Simulation summary

According to PBEsol+SOC, rock-salt SrO (Fm-3m) has a calculated smallest direct gap of 3.259 eV. When it is measured, the smallest direct gap is 5.79 eV (NaCl type, single crystal, 2 K, direct gap at X point). At the HSE06 level, monoclinic MgAs2O6 (C2/m, No. 12) (at the lattice parameters of MgV2O6) shows a calculated smallest direct gap of 4.032 eV. According to HSE06, monoclinic Sr2TaNbO7 (Cm, No. 8) (under biaxial strain of -3% in the (001) plane) has a calculated smallest direct gap of 5.939 eV. At the evGW0@r²SCAN level, rhombohedral BeMg4S4Te (R3m, No. 160) shows a calculated smallest direct gap of 2.830 eV. According to GAM, monoclinic Pb3SnSe4 (C2/m, No. 12) has a calculated smallest direct gap of 0.529 eV. According to PBEsol, GaNbO4 (C2/m) (+4.5% biaxial strain in the (010) plane) has a calculated smallest direct gap of 3.974 eV. At the HSE06 level, trigonal WMo3S6Te2 (P3m1, No. 156) (under biaxial strain of +2.4% in the (0001) plane) shows a calculated smallest direct gap of 1.341 eV. According to DD-PBE0, monoclinic Rb2CaCd2Te4 (C2/m, No. 12) (at the lattice parameters of Cs2CaCd2Te4) has a calculated smallest direct gap of 2.457 eV. According to M06-SX, rhombohedral Al2O3 (aluminium oxide) (R3m, No. 160) (under biaxial strain of +1.2% in the (10-10) plane) has a calculated smallest direct gap of 6.531 eV. Experimentally, unstrained Al2O3 (α, R-3c) has a band gap of 8.7 eV (single crystal). According to rMS-RPBEl, tetragonal Mg3GeSe4 (I-42m, No. 121) has a calculated smallest direct gap of 2.199 eV. At the optB88-vdW level, two-layer pseudowollastonite (calcium metasilicate) (uniaxial [001] strain of -1.2%) shows a calculated smallest direct gap of 4.915 eV. According to PBEsol, Rb2Li2PtO4 (C2/m) (on the lattice of K2Li2PtO4) has a calculated smallest direct gap of 1.363 eV.